Calculated properties

Q: What does ωB97M-V//ωB97X-D3(BJ) give for the splitting of a free ReO2Cl2 molecule into neutral ReO2Cl and Cl fragments (remark: not checked against measurements)?
A: The bond dissociation energy at 0 K is 3.14 eV.

Q: What does TASK give for an O vacancy near the interface of amorphous Al2O3 on amorphous In3GaZn2O8 (1.4 Å into the amorphous In3GaZn2O8 from interface 2, at a site bonded to 1 Ga + 2 In + 1 Zn) (remark: one site in one model; a metastable level in HSE06; not converged with the cell's size; the same calculation in HSE06 missed its lab check)?
A: The transition level above valence band of amorphous In3GaZn2O8 (+1/0) is 1.05 eV.

Task: estimate the r²SCAN result for an In atom (bonded to 4 O and 1 H; to 5 O without the defect; 1.88 Å from the defect) at interstitial H (charge -1; as H on metal; nearest metals Ga at 1.8 Å, In at 1.9 Å, Ga at 2.7 Å, Zn at 3.0 Å and In at 3.1 Å) in InGaZnO4 with an amorphous structure (remark: such values missed their lab check, which had only other elements; a learned potential made the glass; usually not the lowest form at this charge).
Answer: quadrupole coupling C_Q of ¹¹⁵In -206 MHz and field-gradient asymmetry η 0.34

Task: estimate the PBE0-D3(BJ)//ωB97X-D3(BJ) result for the splitting of a free BHI2 molecule into neutral BI2 and H fragments (remark: not checked against measurements).
Answer: bond dissociation energy at 0 K 4.14 eV

Task: estimate the PBEsol ΔSCF on r²SCAN+rVV10 geometries result for a C atom (in a molecule with no bond to the surface; bonded to 3 H and C; one of 2 alike) of intact adsorbed SiMe3(NEt2) on amorphous SiO2 surface at a coverage of 4.1 OH per nm² (coverage 0.69 per nm²) (remark: its lab check passed, but had no case like this; one small patch, and a learned potential made the glass; the surface is metastable, as it has a lower form; at best metastable, as a reacted form is lower).
Answer: core-level C 1s binding energy (from the vacuum level of the adsorbate-free surface, calibrated to one measured line) 290.69 eV

Task: estimate the r²SCAN+rVV10 result for the etch step *RuO2 + *Cl → RuO2Cl(g) (the Ru is an adatom, and takes Cl from the terrace) on Cl-covered Ru(0001) (4.0 Cl atoms per nm² on the terrace) (1.01 nm² cell) (remark: the open-shell product is less sure).
Answer: zero-point correction to the reaction energy (to the separated products) -0.03 eV

Task: estimate the B3LYP-D4/C-PCM result for the first transition state in the aqueous cleavage of the Si-H bond of Si(SiH3)3-H (a cluster model of silicon) by NH3 (3 further explicit waters, etchant at 1 mol/L, direct path with no adduct; at this point: Si-N forms and Si-H breaks).
Answer: Si-H distance (bond to the leaving group) 2.708 Å, magnitude of the imaginary frequency 149 cm-1, Si-N distance (forming bond) 1.859 Å and angle between the forming bond and the bond to the leaving group 66 degrees

Task: estimate the r²SCAN+rVV10 with PBEsol's Born charges and ε∞ result for TiO2 in the anatase structure ((100) film at +1% biaxial strain, space group Imma, the ideal anatase cell's axes, single domain at 0 K and fixed strain) (remark: this method missed its lab check).
Answer: permittivity between fields of ±1 MV/cm (normal to the film) 52.6, polarization induced by 1 MV/cm (normal to the film) 4.57 μC/cm² and energy density stored at 1 MV/cm (normal to the film) 2.27 J/cm³

Q: What does DD-RSH-CAM give for Ni_i in cuprite copper(I) oxide (remark: this charge state isn't settled)?
A: The distance from the Ni atom to its nearest neighbour, O (charge +2) is 1.92 Å and the distance from the Ni atom to its nearest neighbour, O (charge +1) is 1.90 Å.

Q: What does GGA-PBEsol give for Gd-substituted GaN in the layered hexagonal phase, kept flat, with Gd at 4.17% cation-site occupancy (stress-free, one quasi-random Ga46Gd2N48 cell) (remark: not checked against measurements)?
A: The lattice constant a is 3.340 Å and the lattice constant c is 4.724 Å.

Q: What does RPBE//rev-vdW-DF2 give for the reaction ZrCp2* → Zr(cyclo[CCHCHCHCH])(Cp)* + H* on Si-terminated ZrSi2(021) (axes c < a < b)?
A: The activation barrier from the adsorbed reactant is 0.52 eV.

Task: estimate the scalar-relativistic LDA result for a pair of neutral Y and La atoms in vacuum (lowest electronic state found, head-on collision, by centre-of-mass energy) (remark: not checked against measurements).
Answer: distance of closest approach (at 1000 eV) 0.703 Å and distance of closest approach (at 3000 eV) 0.503 Å

Q: What does CCSD(T)//ωB97X-D3(BJ) give for gaseous OsH3 (name: osmium trihydride) (remark: not checked against measurements; a ground state's spin is unsure)?
A: The adiabatic electron affinity is 1.18 eV and the anion vertical detachment energy is 2.01 eV.

Task: estimate the PBE0-D3(BJ)//ωB97X-D3(BJ) result for gaseous V(O)H2 (name: dihydridooxovanadium) (remark: not checked against measurements).
Answer: vertical ionization energy 9.54 eV, adiabatic ionization energy (the cation is rearranged) 7.34 eV, vertical electron affinity 1.16 eV, adiabatic electron affinity 2.00 eV and anion vertical detachment energy 2.26 eV

Q: What does DD-RSH-CAM give for Sn_P in zinc blende boron phosphide (remark: this method missed its lab check on levels)?
A: The zero phonon line (electron capture at charge 0) is 1.41 eV.

Task: estimate the r²SCAN result for Ti at the coincidence interface of Rh(111) with Ti-terminated TiN(111) (one solute atom per 1.00 nm², matched at 16:13 surface cells, rotated by 13.9°, TiN strained by -0.4% and -0.4%) (remark: not checked against measurements; an idealized interface, with no sites tried inside the TiN; the conductor would break within itself first).
Answer: free-surface segregation energy from a substitutional site in bulk Rh (negative if bound) (solute on the Rh fracture surface) -0.32 eV

Q: What does r²SCAN+rVV10 give for wurtzite GaN with Be on 18.8% of the cation sites and compensating vacancies on 6.25% of the N sites (stress-free, one quasi-random Ga39Be9N45 cell, lowest unconstrained path found for polarization reversal in 48 formula units) (remark: not checked against measurements)?
A: The switching barrier is 100.3 meV per formula unit.

Q: What does r²SCAN ΔSCF on r²SCAN+rVV10 geometries give for an N atom (bonded to 2 C and Ta; one of 3 alike) of gaseous (tert-butylimido)tris(ethylmethylamido)tantalum (Ta(NtBu)(NEtMe)3) (isolated molecule) (remark: its lab check passed, but lacked some of these elements)?
A: The core-level N 1s binding energy (from the vacuum level, calibrated to one measured line) is 402.97 eV, the core-level N 1s binding-energy shift (relative to N bonded to 3 H in gaseous NH3) is -2.55 eV, the initial-state part of the N 1s shift (relative to N bonded to 3 H in gaseous NH3) is -0.10 eV and the final-state (screening) part of the N 1s shift (relative to N bonded to 3 H in gaseous NH3) is -2.45 eV.

Task: estimate the r²SCAN+rVV10 result for wurtzite GaN with compensating vacancies on 4.17% of the cation sites and compensating vacancies on 4.17% of the N sites (stress-free, Ga46N46 cell, lowest unconstrained path found for polarization reversal in 48 formula units) (remark: not checked against measurements).
Answer: switching barrier 88.9 meV per formula unit

Task: estimate the RPBE//r²SCAN+rVV10 result for monolayer MoS2 with 2.9 S per nm² replaced by F (1.40 nm² cell).
Answer: shift of the vacuum level from the unmodified surface (against the potential deep in the slab) 0.12 eV

Task: estimate the r²SCAN result for ZnO (P63mc) with Ge on 1.39% of the Zn sites (5.9×10²⁰ cm⁻³) (periodic array of neutral dopants, at the undoped r2SCAN lattice, no spin-orbit coupling) (remark: not checked against measurements).
Answer: band velocity relative to the undoped band's (corrected for the array's band folding, at the Fermi surface) 1, spectral weight kept by the unfolded band (at the Fermi surface) 94 %, share of the band on Ge (at the Fermi surface) 1.8 % and share of the band on the replaced atom before doping (at the Fermi surface) 0.6 %

Q: What does HSE06+rVV10 on r²SCAN+rVV10 geometries give for single Hf atom on free-standing graphene with a six-atom vacancy (one ring removed) whose 6 edge atoms are each terminated by one H (remark: the same calculation in r2SCAN+rVV10 missed its lab check)?
A: The energy relative to the free atom (at the transition state for passing through) is -1.21 eV and the energy relative to an adatom on the pristine sheet (at the transition state for passing through) is 0.41 eV.

Q: What does transition-state theory on optB88-vdW//r²SCAN+rVV10 give for hexamethyldisilazane adsorbed on bare Mo(110) (1.12 nm² cell) (remark: not checked against measurements)?
A: The Arrhenius activation energy of molecular desorption (250 °C) is 0.91 eV, the log10 of the rate constant of molecular desorption in s⁻¹ (150 °C) is 8.7, the log10 of the rate constant of molecular desorption in s⁻¹ (250 °C) is 10.8, the log10 of the rate constant of molecular desorption in s⁻¹ (350 °C) is 12.2 and the log10 of the rate constant of molecular desorption in s⁻¹ (450 °C) is 13.2.

Task: estimate the r²SCAN result for hexagonal LuIr3B2 in P6/mmm (remark: not checked against measurements; the phonons aren't converged; the lattice has imaginary phonons at 295 K in one or more functionals).
Answer: product ρλ of resistivity and mean free path (constant mean free path, along a) 25.1 ×10⁻¹⁶ Ω m², product ρλ of resistivity and mean free path (constant mean free path, along c) 8.89 ×10⁻¹⁶ Ω m² and product ρλ of resistivity and mean free path (constant mean free path, averaged over directions) 15.6 ×10⁻¹⁶ Ω m²